Simulation summary

With r2SCAN meta-GGA, we obtain for the (Sn_In–H_i) defect complex in CuAu-I ordered In0.5Ga0.5As in P-4m2, No. 115 (In and Ga in alternate (001) planes (the real alloy is mostly random), charge 0, Cs symmetry, local vibrational mode: the highest of 3, mainly a stretch of Sn-H) (remark: the neighbours' giving way would lower it by roughly 2%) an anharmonic fundamental wavenumber without mode coupling of 1389 cm⁻¹, a first overtone ν02 (anharmonic) of 2733 cm⁻¹, a ν_anh(0→1) with D replacing H of 995 cm⁻¹, a hydrogen-to-deuterium ratio of anharmonic vibrational wavenumbers of 1.396 and a percentage change in wavenumber from harmonic to anharmonic of -3.2 %.
Calculations on a Ge3≡Ge• dangling bond near the GeO2/Ge(001) interface (0.9 Å into the Ge from interface 1, total charge 0, reaction: Ge• + H2O → Ge-OH + H) with r2SCAN+rVV10 (remark: one path at one site in one model; the bonds that change differ from those named; the released atom ends up bonded, not free; may include a change elsewhere in the stack; not checked against measurements) yield an energy of the transition state with respect to the neutral dangling bond plus free H2O of 1.22 eV and a final-state energy relative to the isolated neutral dangling bond and gas-phase H2O of 0.84 eV.
With a mean-field microkinetic model on r2SCAN+rVV10//rev-vdW-DF2 (worse than guessing on published processes), we obtain for thermal ALD of CuAl on Al/Cu-terminated η2-CuAl(001) (axes b < c < a) from Cu(acac)2, then Al(CH3)3, then H2 (doses: 10 Pa for 2 s then 100 Pa for 10 s then 100 Pa for 10 s, with 5 s purges, acac: acetylacetonate) (remark: this model missed its lab check; growth from the precursor alone may be false; the precursor already loosens a ligand as it lands; the model has no sink for the precursor's carbon, so any that stays limits growth; saturation is unsure, as dense layers rebuild the surface; the cycles deposit an excess of the co-reactant's metal, with solid Al2O3 favoured; the co-reactant alone keeps depositing its own metal) a net Al deposition per ALD cycle at 400 °C of 69 atoms/nm² and a net Cu deposition per ALD cycle at 400 °C of 0.00 atoms/nm².
Calculations on Y:HfO2 in the antipolar Pbca phase with 12.5% cation-site substitution and compensating vacancies on 3.12% of the O sublattice, dopants filling adjacent polar-phase (001) cation planes in turn (unstrained Hf28Y4O62 supercell) with HSE06 on r2SCAN+rVV10 geometries (remark: not checked against measurements; a more distorted form of the stress-free polar phase is lower) yield a highest occupied level relative to that of the polar Pca2_1 phase, aligned at the anions of 0.02 eV and a conduction band minimum relative to that of the polar Pca21 phase (aligned at the anions) of 0.68 eV.
Calculations on an O atom (bonded to 2 Al at 1.76 to 1.91 Å and 1 In at 2.11 Å; 0.9 Å into the amorphous Al2O3 from the interface) in a stack of amorphous Al2O3 on an amorphous InGa3Zn2O8 substrate with HSE06 ΔSCF (remark: atoms' shifts narrowly missed their lab check; one small model of the interface) yield a core-level shift (CLS) of O 1s from its mean binding energy at interior sites of the amorphous Al2O3 of -0.34 eV.
Calculations on an O atom (bonded to 3 In; to 3 In and 1 Ga without the defect; 3.75 Å from the defect) at interstitial H (charge +1; as a hydroxyl; nearest metals Zn at 2.5 Å, In at 2.6 Å, In at 2.7 Å, Zn at 2.9 Å and In at 3.1 Å) in amorphous In-Ga-Zn oxide (In:Ga:Zn = 2:1:2) with r2SCAN meta-GGA (remark: such values missed their lab check; a learned potential made the glass) yield an oxygen-17 quadrupolar coupling C_Q of 3.26 MHz and a quadrupolar asymmetry of 0.71.
Calculations on Au_Ti in rutile (TiO2) (m = 1 μB (q = 0) and 0 μB (q = -1), metastable geometry for q = 0 and -1) with DD-r2SCAN + one-dimensional multiphonon theory with HSE06 coupling (remark: one charge is never the lowest (negative U); depends on the cell's size; the host also self-traps holes; a lower state was found; other routes probably dominate; depends on where the coupling is taken; such values missed their lab check badly, and real capture can be far faster) yield a direct NMP hole capture cross section, 300 K, charge state -1 of 4.4e-19 cm².
With optB88-vdW on rev-vdW-DF2 geometries, we obtain for an ordered monolayer of the carboxylic acid C11H5F17O2 (R-COOH → RCOO* + H*, R = 1H,1H,2H,2H-perfluorodecyl, H* on a surface anion) on uncovered (110) surface of GeO2 with the rutile structure (Γ = 2.8 molecules nm⁻², 1/cell) (remark: this kind of calculation missed its lab check; sensitive to the slab's thickness; such changes were mostly too negative) a work function shift relative to the uncoated surface, from the vacuum potential step in the absence of band bending of -1.18 eV.
With r2SCAN ΔSCF on r2SCAN+rVV10 geometries, we obtain for a Si atom (in Cl3Si; bonded to 3 Cl, and to C of the surface) of reacted SiCl4 (split into Cl3Si (on C and Si) and Cl (on Si)) on clean 4H-SiC(11-20) surface (adsorbed at a surface density of 0.93 × 10¹⁴ per cm²) (remark: not checked against measurements; other products may be lower) an initial-state contribution to the silicon 2p3/2 chemical shift from silicon with 4 bonded chlorine neighbours in SiCl4 vapour of 0.28 eV.
Calculations on an O atom (bonded to 2 In and 2 Zn; 3.81 Å from the defect) at interstitial H (charge +1; as a hydroxyl; nearest metals Zn at 2.4 Å, Zn at 2.5 Å, Zn at 2.5 Å, In at 2.6 Å and Zn at 2.6 Å) in amorphous indium zinc oxide with an atomic In:Zn ratio of 1:2 with r2SCAN meta-GGA (remark: such values missed their lab check; a learned potential made the glass) yield an oxygen-17 quadrupolar coupling C_Q of 1.83 MHz and a quadrupolar asymmetry of 0.68.
With HSE06 hybrid DFT, we obtain for the (N_O–H_i) defect complex in hexagonal La2O3 in P-3m1, No. 164 (charge +1, spin 1/2, on the O site with 6 La at a mean 2.73 Å, about C1 symmetry, nucleus: La with 6 O at 2.31 to 2.79 Å and 1 N at 2.80 Å, 2.8 Å from the atom with the most spin) (remark: this charge is never the stable one) a net spin within the atom's Voronoi cell of 0.007 electrons, a s-projected spin magnetization within the atom's PAW sphere of 0.001 electrons, a p-orbital spin population in the atom's PAW sphere of 0.005 electrons, an integrated d spin density inside the atomic PAW sphere of -0.001 electrons and a f-electron spin density integrated over the atomic PAW sphere of 0.001 electrons.
With r2SCAN on HSE06 geometries, we obtain for H_i in InP (charge 0, spin 1/2, about C3v symmetry, nucleus: In with 3 P at 2.58 Å, with the most spin) (remark: this charge is never the stable one) a net spin within the atom's Voronoi cell of 0.347 electrons.
Calculations on an In atom (bonded to 6 O; 2.92 Å from the defect) at interstitial H (charge +1; as a hydroxyl; nearest metals In at 2.5 Å, In at 2.6 Å, In at 2.8 Å, In at 2.9 Å and Ga at 3.1 Å) in a-In–Ga–Zn–O with cation ratio In:Ga:Zn = 2:3:1 with r2SCAN meta-GGA (remark: such values missed their lab check, which had only other elements; a learned potential made the glass) yield a ¹¹⁵In nuclear quadrupole coupling constant (C_Q) of 140 MHz and a quadrupolar asymmetry of 0.73.
Calculations on the band of the antisymmetric N-C stretch of CH3 bonded to N (mixed with the rock of CH3 bonded to N; the lower in wavenumber of 2 such; one mode per cell) at the reacting site before the step NMe2* + H* → HNMe2 (earlier: HNMe2 dissociates at a bond to H) on uncovered (111) face of rhodium (cell covering 1.0 square nanometres) with rev-vdW-DF2 yield an avg. bond length (stretching bonds) of 1.471 angstrom.
Calculations on the band of the Si-O stretch of OH bonded to Al and Si (one mode per cell) at the reacting site after the step O-SiMe3* + AlMe3 → O-AlMe2* + SiMe4 (earlier: SiMe3(NMe2) binds at O-H and loses NMe2 as HNMe2) on low-cristobalite SiO2(101) (single-silanol coverage: 4.9 nm⁻²) (cell covering 1.6 square nanometres) with DFT (PBEsol) (remark: such values missed their lab check in r2SCAN+rVV10; the product may have lower forms; less sure, as it couples to atoms that were held) yield a wave number (harmonic) of 812 cm⁻¹.
With harmonic transition-state theory on rev-vdW-DF2, we obtain for the surface reaction NiN(ads) → Ni(ads) + N(ads) on Al-terminated Ni2Al3(10-11) (remark: this method missed its lab check on barriers; the saddle has no imaginary mode on a rigid slab; the saddle is mainly another motion than the bond's breaking) a log10(kf/s⁻¹) at 200 °C of 12.4, a log10(kf/s⁻¹) at 300 °C of 12.4, a log10(kf/s⁻¹) at 400 °C of 12.4 and a log10 of the reverse reaction rate per site in s⁻¹ at unit coverages and 300 °C of -2.3.
With rev-vdW-DF2, we obtain for SiHCl3* dissociation to SiHCl2* + Cl* over Si-precovered, Si-terminated NbSi2(10-12) (13.7 adatoms/nm²) (1.53 nm² of surface per periodic cell) (remark: not checked against measurements; the surface itself rearranges; the layer has a lower arrangement that the search missed) a ΔEr (each adsorbed species calculated separately) of -0.99 eV.
With r2SCAN+rVV10, we obtain for the reaction Al(CH3)3(g) → Al(CH3)2* + CH3* (dissociative adsorption; Al(CH3)2 goes to the Sb atom and CH3 to the Al atom) at two bonded surface atoms (bare Al and bare Sb) on clean AlSb (110) (cell cross-section 1.61 nm² parallel to the surface) a d(Al–Sb) at the TS (bond formed) of 2.63 angstrom, a d(C–Al) at the TS (bond formed) of 1.99 angstrom, a d(Al–C) at the TS (bond cleaved) of 2.86 angstrom and a lower bound on the size of the imaginary frequency along the reaction coordinate at the TS of 40 cm⁻¹.
With r2SCAN on HSE06 geometries, we obtain for Ca on Hf's site next to interstitial Cu in monoclinic HfO2 in P21/c (charge +2, spin 1/2, about C1 symmetry) an integrated spin density summed over all Ca sites of 0.01 electrons, an integrated spin density summed over all Cu sites of 0.00 electrons, an integrated spin density summed over all Hf sites of -0.04 electrons and an integrated spin density summed over all O sites of 1.03 electrons.
With r2SCAN meta-GGA, we obtain for oxygen interstitial near the heterointerface of an amorphous HfO2 film on amorphous In2O3 (2.9 Å into amorphous In2O3 from interface 2, bonded to 1 Hf + 2 In at charge +1 and to 4 In at charge -2) (remark: one site in one model; a metastable level in HSE06; the glass itself may hold the carrier; not converged with the cell's size; its depth differs with its charge; the same calculation in HSE06 missed its lab check) a (-1/-2) charge transition level above the VBM of amorphous In2O3 of 0.80 eV.
Calculations on Ga diffusing interstitially in WC in P-6m2, No. 187 with optB86b-vdW on r2SCAN geometries (remark: not checked against measurements) yield a migration barrier within the (001) plane of 1.96 eV, an upper bound on the migration barrier for three-dimensional diffusion of 5.36 eV and a highest saddle-point energy along the Ga diffusion path relative to bulk Ga of 10.07 eV.
Calculations on the gas-phase ion-pair formation e⁻ + Cr(CO)4(OH2) → Cr(CO)4⁻ + H2O⁺ + e⁻ with r2SCAN-D4//ωB97X-D3(BJ) (remark: not checked against measurements) yield a 0 K thermochemical limit for the reaction of 11.44 eV.
Calculations on Co(CO)4(g) + 6 SiH2I2(g) → CoSi2(s) + 4 SiHI3(g) + 4 CO(g) + 4 H2(g) with rev-vdW-DF2 (remark: this method missed its lab check, putting depositions too far uphill) yield a reaction energy (electronic) of 0.52 eV, a ΔG at 200 °C with each gas at 1 bar of -2.34 eV, a ΔG at 300 °C with each gas at 1 bar of -2.87 eV and a ΔG at 400 °C with each gas at 1 bar of -3.41 eV.
Calculations on an isolated 1.12 nm thick (110) slab of W in Im-3m, No. 229 (slab of 5 atomic layers, ordered H adlayer (7 atoms/nm²) on the top surface, 300 K, transport along [001]) with r2SCAN meta-GGA (remark: not checked against measurements) yield a ballistic-limit G/W of 14.5 G₀/nm, a ballistic conductance per unit area of 1.00 ×10¹⁵ S/m², a ballistic conductance per unit area normalised by its bulk value of 1.14, a conductivity relative to bulk at the same constant relaxation time of 0.796 and a G_bal/G_bal,clean along the same crystal direction of 0.820.